Calculated properties

[PET-OMAD-S (machine-learned potential)] ordered Hf0.5Zr0.5C in P4/mmm: cell volume per atom = 12.5 Å³ per atom